crystal & space group & method & remark & mixing enthalpy with respect to P63/mmc Rb2KAs and P63/mmc Rb2KP [meV per atom] \\
\hline
Rb8K4As3P & Imm2 & WC & doubtful: it includes the strain energy of another functional's geometry & 0.668 \\